Computed values

Compound, Space group, System, Method, Remark, Result
Hg5S2SeTe2, "C2/m, #12", on the lattice of Sn5S2SeTe2, PET-OMat-S (machine-learned potential), -, lowest Γ-point phonon frequency excluding acoustic modes (imaginary reported as negative) -81.19 cm^-1
CsNaGe2F6, "Pm, #6", -, PET-MAD-S 1.6 (machine-learned potential), -, lowest Γ-point phonon frequency excluding acoustic modes (imaginary reported as negative) 30.92 cm^-1
Sr4BeCdP2As2, "Pm, #6", -, MACE-MPA-0 (machine-learned potential), -, lowest Γ-point phonon frequency excluding acoustic modes (imaginary reported as negative) 47.57 cm^-1
Ge2STeSe2, "Cm, #8", -, r2SCAN+D3(BJ), -, lowest Γ-point phonon frequency excluding acoustic modes (imaginary reported as negative) 51.09 cm^-1
K2AgOBr, "P4/mmm, #123", on the lattice of K2NaOBr, MACE-MPA-0 (machine-learned potential), -, lowest Γ-point phonon frequency excluding acoustic modes (imaginary reported as negative) 52.37 cm^-1
VFe4AlSn2, "R-3m, #166", -, r²SCAN, -, lowest Γ-point phonon frequency excluding acoustic modes (imaginary reported as negative) 130.9 cm^-1
CrRh4, "I4/m, #87", +1% uniaxial strain along [100], r²SCAN, -, lowest Γ-point phonon frequency excluding acoustic modes (imaginary reported as negative) 160.7 cm^-1
L21 MnPd2Sn, -, -, GGA-PBEsol, -, lowest Γ-point phonon frequency excluding acoustic modes (imaginary reported as negative) 106.7 cm^-1
CdSnSe2, "P4/mmm, #123", -, PBEsol+D3(BJ), -, lowest Γ-point phonon frequency excluding acoustic modes (imaginary reported as negative) 41.39 cm^-1
Fr2TlGaCl6, "Fm-3m, #225", -, GGA-PBEsol, -, lowest Γ-point phonon frequency excluding acoustic modes (imaginary reported as negative) 28.08 cm^-1; average ε∞ 3.718; long-wavelength index of refraction (isotropic average) 1.928; Δn (ne − no) 0.000
Fe5Pt, Cmmm, -, HSE, "doubtful: the run may have ended in a false, metastable or unconverged electronic or spin state", lowest Γ-point phonon frequency excluding acoustic modes (imaginary reported as negative) -228.7 cm^-1
copper(I) tetrathiophosphate, "I-42m, #121", -, PET-OMAD-S (machine-learned potential), -, lowest Γ-point phonon frequency excluding acoustic modes (imaginary reported as negative) 71.29 cm^-1